amorphous Mo79Ge21 alloy (at.%) by r²SCAN (remark: a learned potential made the glass; some cells are partly ordered) → electrical resistivity at 300 K from the Kubo-Greenwood formula 144 micro-ohm cm
amorphous Mo54B40P6 by r²SCAN (remark: a learned potential made the glass) → electrical resistivity at 300 K from the Kubo-Greenwood formula 157 micro-ohm cm